Within rev-vdW-DF2, bilayer H-WSTe (top, Te-W-S upward)/MoSe2 (bottom) with stacking order AbA CbC (sites lettered from the bottom, anions in capitals, strained to a common lattice) (remark: not checked against measurements; sensitive to the choice of valence shells) is found to have a total energy referenced to the AbA BaB-stacked structure of 41.08 meV per unit cell and an interlayer separation measured between the facing planes of atoms of 3.513 Å.
H2O adsorbed on a full inhibitor layer of (dimethylamino)trimethylsilane (bound by SiMe3(NMe2) → SiC5H14N* + ½ H2; 2.0 per nm²) on clean (110) facet of Mo (1.54 nm² cell) was studied in r2SCAN+rVV10 (remark: includes a rearrangement of the surface), where its μ_cell(after adsorption) − μ_cell(before adsorption), positive for the positive end outward equals 0.02 e Å, its change in work function upon adsorption equals -0.02 eV, its shift in the adsorption energy due to zero-point vibrations equals 0.06 eV and its entropy of adsorption in the harmonic approximation at 250 °C and 1 bar equals -136 J/(mol K).
Within HSE06 on r2SCAN geometries, an H atom (neighbours In at 1.73 Å (which has 4 O), Ga at 1.89 Å (4 O); nearest O at 2.35 and 2.48 Å) at interstitial H (charge -1; as H on metal; nearest metals In at 1.7 Å, Ga at 1.9 Å, Ga at 2.9 Å, In at 3.4 Å and In at 3.5 Å) in amorphous InGaZnO4 (remark: such values missed their lab check, which had only other elements; a learned potential made the glass; usually not the lowest form at this charge) is found to have a ²H C_Q of 0.095 MHz and a ηQ of 0.03.
Within RPBE//rev-vdW-DF2, the reaction of gaseous TiCl4 with 4 SiH2I2(g) to give solid TiSi2, 2 SiI2(g), 4 HCl(g) and 4 HI(g) (remark: this method missed its lab check, putting depositions too far uphill) is found to have an electronic energy change of the reaction, ΔE of 7.95 eV, a reaction free energy at 200 °C with each gas at 1 bar of 4.60 eV, a reaction free energy at 300 °C with each gas at 1 bar of 3.96 eV and a reaction free energy at 400 °C with each gas at 1 bar of 3.32 eV.
a free pair of neutral rhodium and gold atoms (lowest electronic state found, spin-unrestricted) was studied in scalar-relativistic r2SCAN, where its net number of unpaired spins at a separation of 1.8 Å equals 2, its net number of unpaired spins at a separation of 2 Å equals 2, its net number of unpaired spins at a separation of 2.2 Å equals 2 and its net number of unpaired spins at a separation of 2.4 Å equals 2.
Within HSE06, the Ru(i) defect in w-aluminium nitride (with the pure elements as reservoirs) (remark: a lower state may be missing; a hybrid suits this metal reservoir poorly; not checked against measurements) is found to have a formation energy for EF in the middle of the band gap of 7.21 eV, a ground-state defect charge for EF − EV = Eg/2 of 2 e, a defect formation energy at the valence band maximum (q = +3) of 1.18 eV, a defect formation energy at the valence band maximum (q = +2) of 1.61 eV, a defect formation energy at the valence band maximum (q = +1) of 5.05 eV and a defect formation energy at the valence band maximum (q = 0) of 8.81 eV.
Within ωB97X-D3(BJ), gaseous AlCl2(SH)⁻ (doublet, anion of: dichloro(sulfanyl)aluminium) is found to have an aluminum–chlorine distance (centre to ligand) of 2.202 Å, an Al–S distance of 2.271 Å, a θ(Cl–Al–Cl) of 109 °, a smallest Cl–Al–S bond angle of 104 ° and a maximum Cl-Al-S angle of 109 °.
Within rev-vdW-DF2//r2SCAN+rVV10, the etch reaction CoCl2(s) + 2 Hacac(g) → Co(acac)2(g) + 2 HCl(g) of bulk CoCl2 (R-3m) (remark: only r2SCAN+rVV10 has a lab check's verdict; another spin state is close in energy) is found to have a ΔE_overall per atom removed of 1.54 eV.
The V(Al) defect in WAl5 (P6322) (the 2b Al site) was studied in RPBE + defect scattering theory (remark: not checked against measurements; only the initial slope, as a whole at.% may add far less; may not be converged with the cell's size), where its Δρ0,avg/c in the dilute limit equals 11.0 μΩ cm per at.%.
Within r2SCAN with a full core hole, an O atom (neighbours In at 2.11 Å (which has 6 O), In at 2.13 Å (6 O), In at 2.19 Å (6 O), In at 2.37 Å (6 O)) in amorphous InGaZnO_x (In/Ga/Zn molar ratio 3/1/1) (defect-free, quenched sample 3, 1 eV broadening, energy scale calibrated to ZnO's measured peak) (remark: such values missed their lab check; a learned potential made the glass) is found to have an O K-edge XANES onset energy at σ = 0.25 Mb of 531.60 eV, a center of mass of the O K-edge XAS spectrum between 528 and 548 eV of 538.46 eV, an O K-edge XAS peak position (1st of 4 peaks) of 533.4 eV, an O K-edge absorption peak energy (2nd of 4 peaks) of 537.6 eV, an E_peak (O K-edge absorption, peak 3 of 4) of 541.3 eV and an O K-edge NEXAFS peak position (4th of 4) of 545.6 eV.
A Ga atom (bonded to 5 O; 3.99 Å from the defect) at an O vacancy (charge 0; the missing O was bonded to 4 Ga; nearest metals Ga at 1.4 Å, Ga at 2.0 Å, Ga at 2.1 Å, Ga at 2.2 Å and Ga at 3.4 Å) in amorphous Ga2O3 was studied in LAK on r2SCAN geometries (remark: such values missed their lab check; a learned potential made the glass), where its quadrupole interaction constant C_Q of the ⁷¹Ga nucleus equals -23.5 MHz.
w-AlN:In with In at 8.33% of cation sites ((0001) film at -3% biaxial strain, one quasi-random Al44In4N48 cell, uniform polarization reversal through the layered hexagonal structure) was studied in HSE06 on r2SCAN+rVV10 geometries, where its calculated band gap Eg (at the transition state) equals 4.16 eV.
the gas-phase dissociation RuMe(CO) → RuMe + CO was studied in B2GP-PLYP-D3(BJ)//ωB97X-D3(BJ) (remark: not checked against measurements), where its bond dissociation energy D_0 equals 2.27 eV.
Within r2SCAN with HSE06 band edges, the As(O) defect in sapphire (aluminum(III) oxide) (in the growth that favours it most, with chemical potentials relative to the elements of 0 eV for As and -4.68 eV for O) (remark: not checked against measurements) is found to have a defect formation energy at the valence band maximum (q = +2) of 1.02 eV, a defect formation energy at the valence band maximum (q = +1) of 4.18 eV, a defect formation energy at the valence band maximum (q = 0) of 7.96 eV, a defect formation energy at the valence band maximum (q = -1) of 12.79 eV and a formation energy for EF in the middle of the band gap of 7.96 eV.
Within GGA-PBEsol, polar orthorhombic (Pca21) Hf0.5Zr0.5O2 with Ca on 3.12% of the cation sites and compensating vacancies on 1.56% of the O sites ((111) film at 0% biaxial strain, one quasi-random Zr16Hf15CaO63 cell, uniform polarization reversal through the tetragonal structure) (remark: not checked against measurements) is found to have a switching barrier Eb of 47.2 meV per formula unit, a ΔE between final and initial polarization states, E_final − E_initial, with dopants kept on their original sites of 15.8 meV per formula unit and a half the switched polarization along c of 49.6 μC cm⁻².
Within HSE06, V_O–F complex near the a-Al2O3/a-In3GaZn2O8 interface (6.7 Å into the amorphous In3GaZn2O8 from interface 2) (remark: one site in one model; shallow levels aren't counted) is found to have a stable charge state q for any EF in the a-In3GaZn2O8 gap of 1 e.